DFT results

Bi4O4ICl3 [P4mm, #99] / r2SCAN shifted to the HSE06 gap + SOC / long-wavelength refractive index: 2.52 / optical dielectric constant: 6.36 / optical constant n at 589 nm: 2.70 / long-wavelength Δn: 0.210 / birefringence at 589 nm: 0.262 / threshold energy for direct absorption of 1 per micrometer: 2.66 eV
CsTl(BH4)2 [R-3m, #166] / r2SCAN shifted to the HSE06 gap + SOC / long-wavelength refractive index: 1.70 / optical dielectric constant: 2.89 / optical constant n at 589 nm: 1.74 / long-wavelength Δn: 0.015 / birefringence at 589 nm: 0.017 / Abbe number: 29